{"compound": "rhombohedral ordered Cd0.25Zn0.75Se", "space_group": "#160", "method": "PET-OMat-S (machine-learned potential)", "volume [Å³ per atom]": 25.1}
{"compound": "Z-phase TaCrN", "space_group": "P4/nmm", "system": "-0.5% biaxial strain in the (100) plane", "method": "PBEsol", "volume [Å³ per atom]": 10.8}
{"compound": "CsClF6", "space_group": "R-3", "method": "HSE06", "volume [Å³ per atom]": 18.3}
{"compound": "cubic Nd3SnN", "space_group": "#221", "method": "PBEsol", "volume [Å³ per atom]": 23.0}
{"compound": "rhombohedral ZnHfO3", "space_group": "#161", "method": "r²SCAN+D3(BJ)-ATM", "volume [Å³ per atom]": 11.5}
{"compound": "tetragonal LaLuCu2O2Se2", "space_group": "#99", "method": "SevenNet-0 (machine-learned potential)", "volume [Å³ per atom]": 17.1}
{"compound": "monoclinic SnSi4Ge2C", "space_group": "#6", "system": "(001)-plane biaxial strain: -1%", "method": "PBEsol", "volume [Å³ per atom]": 19.1}
{"compound": "orthorhombic La3Y3Zn3Al2Ga", "space_group": "#44", "method": "r2SCAN", "volume [Å³ per atom]": 25.1}
{"compound": "cubic Ca2LaFeO6", "space_group": "#225", "method": "SCAN", "remark": "not the ground state", "volume [Å³ per atom]": 13.6}
{"compound": "tetragonal ordered Si0.125Ge0.875", "space_group": "#115", "method": "PBEsol", "volume [Å³ per atom]": 22.4}
{"compound": "orthorhombic MgZr3N", "space_group": "#47", "system": "P = 8 GPa", "method": "r2SCAN", "volume [Å³ per atom]": 17.9}
{"compound": "rhombohedral GeBiTe3", "space_group": "#148", "method": "rVV10", "volume [Å³ per atom]": 34.8}